TiScO3(2-1-13) surface (#148)
functional: r2SCAN
surface energy γ: 1.48 J/m2

NiYAs (#194)
functional: r2SCAN
magnetic moment: 0.00 Bohr magnetons per atom

Mg2SiSe4 (#82)
functional: HSE06
theoretical Eg (direct): 3.36 eV

Fe3Pt5 (Ibam)
functional: r2SCAN
shear modulus of elasticity: 75 GPa
elastic modulus (E): 203 GPa

Cu3BaO4 (#123)
functional: r2SCAN+U
remark: the magnetic order is undecided
maximum atomic magnetic moment μ_max: 0.67 Bohr magnetons
Js: 0.00 T
min(E_non-FM) − EFM: -112 meV per magnetic atom

Ga2Mg3O6 (#51)
functional: r2SCAN
heat of formation: -2.56 eV atom⁻¹

Sn2GeAs4 (#12)
functional: r2SCAN+rVV10
ρ: 5.24 g/cc
energy relative to the most stable decomposition products: 52 meV/atom
E_coh: 3.35 eV atom⁻¹

Ga3Mn10Ge3 (#189)
functional: PBEsol
shear modulus of elasticity: 60 GPa
elastic modulus (E): 156 GPa

La2Ge2VN5 (#19)
functional: r2SCAN
magnetic moment: 0.00 Bohr magnetons per atom

CoBrCl (#24)
functional: r2SCAN+U
volume per atom: 28.7 Å3/atom

Ga3N2 (Cmc21)
functional: r2SCAN
volume per atom: 12.8 Å3/atom

In2FeSe3S (#1)
functional: r2SCAN+rVV10
volume per atom: 25.3 Å3/atom

Ti2AgLiN2S2 (#25)
functional: r2SCANh
volume per atom: 14.1 Å3/atom

MoCuS2 (#216)
functional: r2SCAN+rVV10
magnetic moment: 0.00 Bohr magnetons per atom

Fe2NaCl8 (#12)
functional: r2SCAN+U+rVV10
volume per atom: 28.4 Å3/atom

Ga3SbSe3 (#160)
functional: r2SCAN+rVV10
heat of formation: -0.51 eV atom⁻¹